{"compound": "ZrB2", "space_group": "P6/mmm, No. 191", "system": "migration of the cobalt interstitial", "method": "optB86b-vdW on r2SCAN geometries", "remark": "not checked against measurements; may not be converged with the cell's size", "solution energy at the highest saddle point, relative to bulk Co [eV]": 7.52}
{"compound": "MoSi2", "space_group": "I4/mmm, No. 139", "system": "migration of the zinc interstitial", "method": "r2SCAN", "remark": "not checked against measurements; may not be converged with the cell's size", "solution energy at the highest saddle point, relative to bulk Zn [eV]": 7.06}
{"compound": "Ti", "space_group": "P63/mmc", "system": "Co migration by the interstitial mechanism", "method": "PBEsol on r2SCAN geometries", "remark": "not checked against measurements; a lower path may be missing", "solution energy at the highest saddle point, relative to bulk Co [eV]": 1.03}
{"compound": "WSi2", "space_group": "I4/mmm, No. 139", "system": "migration of the nickel interstitial", "method": "PBEsol on r2SCAN geometries", "remark": "not checked against measurements; may not be converged with the cell's size; a lower path may be missing", "solution energy at the highest saddle point, relative to bulk Ni [eV]": 5.65}
{"compound": "TiB2", "space_group": "P6/mmm", "system": "Ag migration by the interstitial mechanism", "method": "optB86b-vdW on r2SCAN geometries", "remark": "not checked against measurements; may not be converged with the cell's size", "solution energy at the highest saddle point, relative to bulk Ag [eV]": 13.54}
{"compound": "Ta", "space_group": "P42/mnm", "system": "Ru migration by the interstitial mechanism", "method": "RPBE on r2SCAN geometries", "remark": "not checked against measurements", "solution energy at the highest saddle point, relative to bulk Ru [eV]": 3.20}
{"compound": "W", "space_group": "Pm-3n, No. 223", "system": "migration of the ruthenium interstitial", "method": "PBEsol on r2SCAN geometries", "remark": "not checked against measurements", "solution energy at the highest saddle point, relative to bulk Ru [eV]": 7.37}
{"compound": "Hf", "space_group": "P63/mmc, No. 194", "system": "migration of the copper interstitial", "method": "optB86b-vdW on r2SCAN geometries", "remark": "not checked against measurements; a lower path may be missing", "solution energy at the highest saddle point, relative to bulk Cu [eV]": 2.60}
{"compound": "Nb", "space_group": "Im-3m, No. 229", "system": "migration of the cobalt interstitial", "method": "optB86b-vdW on r2SCAN geometries", "remark": "not checked against measurements", "solution energy at the highest saddle point, relative to bulk Co [eV]": 2.07}